Computed values

TaMn2Ge [Fm-3m]; DFT (LDA); magnetic moment: 0.2 μB/atom